LAK ΔSCF on r2SCAN geometries run on amorphous Al2O3 between Mo(110) electrodes, Al atom (bonded to 6 O at 1.85 to 2.09 Å; 3.0 Å into the amorphous Al2O3 from the electrode's outer plane) in a stack (remark: atoms' shifts narrowly missed their lab check; one small model of the interface; the stack has a lower, rebuilt form; the oxide's binding energies are probably too high) finished: Al 2p XPS peak position in binding energy (EF = 0, calibrated to one measured peak) = 75.04 eV